Calculated properties

LiBaO in P4/nmm, no. 129 by r2SCAN, for the best-conducting or the mean polarisation => first plasmon energy E_p (best-conducting or mean polarisation) 1.85 eV
Li₈CuAg₂AuSb₄ (1 1 0) in I4̄2m, no. 121 by r²SCAN => surface formation energy 0.52 J m-2